Formula & Case & Method & Remark & Result \\
\hline
the gas-phase reaction HfCpCl3 + Si(NH2)(OSiH3)3 → Hf(NH2)CpCl2 + SiCl(OSiH3)3 & second reactant: a molecular model of an amino group on oxide; surface modeled: silicon oxynitride & ωB97X-D3(BJ) & - & Hf-Cl distance (reacting bond in the first reactant) 2.35 Å; Hf-Cl Mayer bond order (reacting bond in the first reactant) 1.10; Hirshfeld charge on the Hf in the first reactant 0.56 e; Si-N distance (reacting bond in the second reactant) 1.70 Å; Si-N Mayer bond order (reacting bond in the second reactant) 1.31; Hirshfeld charge on the Si at the reaction site in the second reactant 0.58 e \\
transition structure of the gas-phase HfCl4 + Si(OH)(NH2)3 → Hf(OSi(NH2)3)Cl3 + HCl reaction & singlet path; second reactant: a molecular model of a silanol on nitride; surface modeled: silicon nitride & ωB97X-D3(BJ) & another of the model's groups binds in the highest saddle, which may lie too low & Hf-Cl distance (breaking bond) 2.81 Å; Hf-Cl Mayer bond order (breaking bond) 0.37; H-O distance (breaking bond) 1.51 Å; H-O Mayer bond order (breaking bond) 0.16; Hf-O distance (forming bond) 2.08 Å; Hf-O Mayer bond order (forming bond) 0.72 \\
the gas-phase reaction HfCp2Cl2 + SiH(OSiH3)3 → HfHCp2Cl + SiCl(OSiH3)3 & second reactant: a molecular model of a hydride; surface modeled: silica & ωB97X-D3(BJ) & - & Hf-Cl distance (reacting bond in the first reactant) 2.41 Å; Hf-Cl Mayer bond order (reacting bond in the first reactant) 1.03; Hirshfeld charge on the Hf in the first reactant 0.51 e; Si-H distance (reacting bond in the second reactant) 1.47 Å; Si-H Mayer bond order (reacting bond in the second reactant) 0.97; Hirshfeld charge on the Si at the reaction site in the second reactant 0.56 e \\
the reactant complex of the gas-phase reaction HfCl4 + Si(OH)(NH2)3 → Hf(OSi(NH2)3)Cl3 + HCl & singlet; second reactant: a molecular model of a silanol on nitride; surface modeled: silicon nitride & ωB97X-D3(BJ) & - & Hf-Cl distance (bond that the reaction breaks) 2.44 Å; Hf-Cl Mayer bond order (bond that the reaction breaks) 0.89; H-O distance (bond that the reaction breaks) 0.96 Å; H-O Mayer bond order (bond that the reaction breaks) 0.90; Hf-O distance (bond that the reaction forms) 2.32 Å; Hf-O Mayer bond order (bond that the reaction forms) 0.32 \\
gaseous HfCl(OH)2 & name: chlorodihydroxohafnium & ωB97X-D3(BJ) & - & Hf-Cl distance 2.368 Å; Hf-O distance (center to ligand) 1.916 Å; Cl-Hf-O angle 120 degrees; O-Hf-O angle 120 degrees \\
the reactant complex of the gas-phase reaction HfCp2Cl2 + HOSiH2OSiH2OH → Hf(OSiH2OSiH2OH)Cp2Cl + HCl & singlet; path: proton relay through the neighboring OH; second reactant: a molecular model of a pair of neighbouring silanols; surface modeled: silica & ωB97X-D3(BJ) & - & Hf-Cl distance (bond that the reaction breaks) 2.43 Å; Hf-Cl Mayer bond order (bond that the reaction breaks) 0.92; H-O distance (bond that the reaction breaks) 0.97 Å; Hf-O distance (bond that the reaction forms) 4.37 Å; Hf-O Mayer bond order (bond that the reaction forms) 0.00; H-Cl distance (bond that the reaction forms) 2.29 Å \\
gas-phase reaction HfCp2Cl2 + SiH3OSiOSiH3 → Hf(SiCl(OSiH3)2)Cp2Cl & second reactant: a molecular model of a twofold Si, which is a silylene; surface modeled: silica & ωB97X-D3(BJ) & - & Hf-Cl distance (broken bond, in the product) 3.98 Å; Hf-Cl Mayer bond order (broken bond, in the product) 0.04; Hf-Si distance (new bond in the product) 2.66 Å; Hf-Si Mayer bond order (new bond in the product) 0.83; Si-Cl distance (new bond in the product) 2.10 Å; Si-Cl Mayer bond order (new bond in the product) 1.05 \\
Hf(C2H5)Cl3···Al(C2H5)2Cl product complex formed by gas-phase ligand exchange between HfCl4 and Al(C2H5)3 & S = 0 & ωB97X-D3(BJ) & - & Hf-Cl distance (bond that the reaction breaks) 2.56 Å; Hf-Cl Mayer bond order (bond that the reaction breaks) 0.57; Al-C distance (bond that the reaction breaks) 4.29 Å; Al-C Mayer bond order (bond that the reaction breaks) 0.00; Hf-C distance (bond that the reaction forms) 2.16 Å; Hf-C Mayer bond order (bond that the reaction forms) 1.12 \\
gas-phase insertion pathway from HfCl4 + SiCl2 to Hf(SiCl3)Cl3 & - & ωB97X-D3(BJ) & the bond is only partly broken in the product & Hf-Cl distance (broken bond, in the product) 2.67 Å; Hf-Cl Mayer bond order (broken bond, in the product) 0.43; Hf-Si distance (new bond in the product) 2.65 Å; Hf-Si Mayer bond order (new bond in the product) 0.76; Si-Cl distance (new bond in the product) 2.19 Å; Si-Cl Mayer bond order (new bond in the product) 0.85 \\